r2SCAN+rVV10 run on a free-standing (112) film of 8 cation layers cut from tetragonal (P42/nmc) Hf0.5Zr0.5O2, indexed on a 3.6 × 3.6 × 5.2 Å cell, Hf and Zr in alternate planes, with 3 H2O taken up on each face per 37 Å² cell (remark: not checked against measurements; it may have no barrier to the lower form; only metastable) finished: surface excess stress parallel to the cell edge of length 5.06 Å (positive values indicate tension) = -1.38 N/m, in-plane surface stress normal to the 5.06 Å lattice vector (positive = tensile) = 1.09 N/m, absolute shear surface stress along the 5.06 Å lattice vector = 0.03 N/m